{"formula": "MgNiP2O7", "sg": "P1", "xc": "DFT-HSE06", "remark": "the magnetic order is undecided", "net spin moment [Bohr magnetons per atom]": 0.00}
{"formula": "Cs4Ba3BiC4O12SeF3", "sg": "P-6m2", "xc": "rev-vdW-DF2", "net spin moment [Bohr magnetons per atom]": 0.00}
{"formula": "Ga2Zn7Cu9", "sg": "P-31m", "xc": "DFT-r2SCAN", "net spin moment [Bohr magnetons per atom]": 0.00}
{"formula": "GaInTeSe4", "sg": "Cc", "xc": "DFT-r2SCAN", "net spin moment [Bohr magnetons per atom]": 0.00}
{"formula": "MgAl4HfN6", "sg": "Cm", "xc": "DFT-r2SCAN", "net spin moment [Bohr magnetons per atom]": 0.00}
{"formula": "CoAl5Te3O18", "sg": "Cmm2", "xc": "DFT-r2SCAN", "net spin moment [Bohr magnetons per atom]": 0.00}
{"formula": "Ti2H3Se", "sg": "P-3m1", "xc": "DFT-r2SCAN", "remark": "the magnetic order is undecided", "net spin moment [Bohr magnetons per atom]": 0.01}
{"formula": "Y3NaSe4", "sg": "Pm-3m", "xc": "DFT-r2SCAN", "net spin moment [Bohr magnetons per atom]": 0.00}
{"formula": "Be3Se2S", "sg": "Cmc21", "xc": "DFT-HSE06", "net spin moment [Bohr magnetons per atom]": 0.00}
{"formula": "Mn6AlSi", "sg": "P4/mmm", "xc": "DFT-r2SCAN", "net spin moment [Bohr magnetons per atom]": 0.38}
{"formula": "PtO2", "sg": "Pbcn", "xc": "DFT-r2SCAN", "net spin moment [Bohr magnetons per atom]": 0.00}
{"formula": "SnInPt4Th2", "sg": "P-3m1", "xc": "DFT-r2SCAN", "net spin moment [Bohr magnetons per atom]": 0.00}
{"formula": "Cu3Nb", "sg": "P4/nmm", "xc": "DFT-r2SCAN", "net spin moment [Bohr magnetons per atom]": 0.00}
{"formula": "ZnHgRbF6", "sg": "P42/mmc", "xc": "DFT-r2SCAN", "net spin moment [Bohr magnetons per atom]": 0.00}
{"formula": "NaMoO2", "sg": "R-3m", "xc": "r2SCAN+U", "net spin moment [Bohr magnetons per atom]": 0.00}
{"formula": "RaSiO3", "sg": "C2/c", "xc": "DFT-r2SCAN", "net spin moment [Bohr magnetons per atom]": 0.00}
{"formula": "PdRb2", "sg": "Fm-3m", "xc": "DFT-r2SCAN", "net spin moment [Bohr magnetons per atom]": 0.00}
{"formula": "HfTaWB2", "sg": "P4/mbm", "xc": "DFT-PBEsol", "net spin moment [Bohr magnetons per atom]": 0.00}
{"formula": "AsSF", "sg": "P212121", "xc": "r2SCAN+rVV10", "net spin moment [Bohr magnetons per atom]": 0.00}
{"formula": "Mg3Tl2Te4", "sg": "Ibam", "xc": "r2SCAN+rVV10", "net spin moment [Bohr magnetons per atom]": 0.00}
{"formula": "ZnGa3As4", "sg": "I-42m", "xc": "DFT-r2SCAN", "net spin moment [Bohr magnetons per atom]": 0.00}
{"formula": "SnMgCs2Te4", "sg": "I-42m", "xc": "r2SCAN+rVV10", "net spin moment [Bohr magnetons per atom]": 0.00}
{"formula": "MoO2", "sg": "P31m", "xc": "DFT-HSE06", "net spin moment [Bohr magnetons per atom]": 0.00}
{"formula": "B2 AlRu", "sg": "Pm-3m", "xc": "DFT-r2SCAN", "net spin moment [Bohr magnetons per atom]": 0.00}